DFT results

a (0001)-oriented AlMoSi surface (P3_212, #153) (4.4 Å thick) was studied in PBEsol (remark: doubtful), where its work function Φ equals 4.29 eV.

a (11-20)-oriented Ti4CN3 surface (R-3m, #166) (4.5 Å thick) was studied in PBEsol, where its work function Φ equals 3.60 eV.

a (110)-oriented NiCoGeSi surface (Pmm2, #25) (6.7 Å thick) was studied in LDA, where its work function Φ equals 4.96 eV.

Within PBEsol, a (100)-oriented Au5Mn2 surface (C2/m, #12) (13.5 Å thick) is found to have a work function Φ of 4.75 eV.

a (100)-oriented FeMgF4 surface (Cmmm, #65) (10.0 Å thick) was studied in PBEsol, where its work function Φ equals 5.45 eV.

a (100)-oriented NiCoSi4 surface (C2/m, #12) (6.2 Å thick) was studied in LDA, where its work function Φ equals 5.11 eV.

Within PBE, a neutral Sb-on-Te antisite (next to 2 Bi and 1 Sb) in a sheet of InBi2SbTe6 (periodic cell with 20 atoms) (remark: doubtful) is found to have a work function Φ of 4.99 eV.

Within PBEsol, a (110) film of CoTi (about 8 Å thick, with Mn for the outermost Ti) is found to have a work function Φ of 4.56 eV.

A sheet of NbSSe (P63mc) (1 layer) was studied in r2SCAN (remark: doubtful), where its work function Φ equals 5.77 eV.

A sheet of ZrTaSnSe6 was studied in PBEsol, where its work function Φ equals 5.41 eV.

Within HSE06+D3(BJ), a (001)-oriented Te11Se surface (C2, #5) (17.7 Å thick) is found to have a work function Φ of 4.91 eV.

Within RPBE, a (100)-oriented ordered W0.5Mo0.5Si2 surface (C2/m, #12) (12.2 Å thick) is found to have a work function Φ of 4.30 eV.

a (100)-oriented D022 Al3V surface (I4/mmm, #139) (7.5 Å thick) was studied in PBEsol, where its work function Φ equals 4.52 eV.

Within LDA, a (111)-oriented Ag3V surface (Pm-3m, #221) (9.5 Å thick) is found to have a work function Φ of 4.57 eV.

The (100) surface of PtNiAlAs (Pmn21) (3.7 Å film) was studied in PBE, where its work function Φ equals 4.29 eV.

a (001)-oriented B20 CrSi surface (11.4 Å thick) was studied in r2SCAN (remark: doubtful), where its work function Φ equals 4.42 eV. Experiment gives CrSi (P213) a work function of 3.47 eV (298 K).

A thin (001)-oriented layer of GaPt (thickness ≈ 8 Å, Co substituted for the outermost Pt) was studied in PBE, where its work function Φ equals 4.67 eV.

The (001) surface of IrCo (C2/m) (12.9 Å film) was studied in RPBE, where its work function Φ equals 4.41 eV.

a (001)-oriented B20 CoSi surface (P2_13, #198) (4.4 Å thick) was studied in PBE+D2, where its work function Φ equals 4.64 eV. In the lab, CoSi (P213) shows a work function of 4.87 eV (polycrystal).

a (10-10)-oriented TaN surface (P6_3/mmc, #194) (7.6 Å thick) was studied in LDA, where its work function Φ equals 4.64 eV. In experiments on TaN (phase not stated), the work function is 4.3 eV (film, approximate, gate metal).

Within PBE, a (110)-oriented NiPdV surface (Imm2, #44) (6.5 Å thick) is found to have a work function Φ of 4.85 eV.

Within PBE, a thin (10-10)-oriented layer of SnAu (thickness ≈ 8 Å, Cu substituted for the outermost Sn) is found to have a work function Φ of 4.82 eV.

Within PBEsol, a sheet of ZrSnS2Te2 (remark: doubtful) is found to have a work function Φ of 4.99 eV.

a (11-20)-oriented AlTiO3 surface (R3c, #161) (4.9 Å thick) was studied in LDA, where its work function Φ equals 3.85 eV.